First-principles data

When TiVMoTe6 in Cm is calculated with r²SCAN+rVV10, the mean V–neighbor distance (8 nearest neighbors) is 2.804 angstrom and the mean Ti–neighbor distance (8 nearest neighbors) is 2.939 angstrom.